Formula; Symmetry; Case; Theory; Remark; Result
ordered Hf0.5Zr0.5O2; Pc, #7; (Ga(Hf) + V(O)) complex, polar orthorhombic phase, Hf and Zr in alternate (001) planes, charge +2, spin 1/2, on the O site with 2 Hf and 1 Zr at a mean 2.11 Å, about C1 symmetry, nucleus: O with 2 Hf at 2.01 to 2.21 Å and 1 Zr at 2.15 Å, 2.7 Å from the atom with the most spin; DD-PBE0 on HSE06 geometries; -; "isotropic ¹⁷O hyperfine coupling a -5.62 MHz; axial ¹⁷O hyperfine coupling b (A∥ = a + 2b) -7.31 MHz; quadrupole coupling eQVzz/h of ¹⁷O 1.74 MHz; net spin on the atom (in its Voronoi cell) 0.040 electrons"
VN; P-6m2, #187; Ti solute, Δμ_i ≤ 0 and vacancy E_f ≥ 0 as the only bounds on the rich limits, no limits from other compounds; PBEsol on r²SCAN geometries; "not checked against measurements; this route is in doubt"; "equilibrium activation energy of diffusion as an interstitial, from its most stable site (V-rich) 10.35 eV; equilibrium activation energy of diffusion as an interstitial, from its most stable site (N-rich) 13.11 eV"
amorphous In-Ga-Zn oxide (In:Ga:Zn = 3:1:1); -; "In atom (bonded to 6 O; to 5 O without the defect; 2.85 Å from the defect) at interstitial H (charge +1; as a hydroxyl; nearest metals Zn at 2.3 Å, Zn at 2.5 Å, In at 2.6 Å, In at 2.8 Å and In at 2.8 Å)"; HSE06 on r²SCAN geometries; "such values missed their lab check, which had only other elements; a learned potential made the glass; includes a lasting rearrangement of the glass"; quadrupole coupling C_Q of ¹¹⁵In 247 MHz
Ru2Al3; I4/mmm, #139; ruthenium atoms randomly occupying aluminum lattice sites, 6.0 per 100 lattice sites, i.e. 10% of the Al sublattice, ferromagnetic initialization, static lattice, directionally averaged, two-current model; PBEsol + Kubo-Greenwood; "over 15% unsure, as the sampled cells differ; spin mixing could raise it; some moments ended antiparallel, which may not be the lowest order"; "residual resistivity 182 μΩ cm; residual resistivity per defect concentration 30 μΩ cm per % of sites"